Computed values

Ni3Cu2 in R-3m, at 8 GPa; MACE-MPA-0 (machine-learned potential); lowest ω_opt(Γ) (< 0 if imaginary) 79.59 1/cm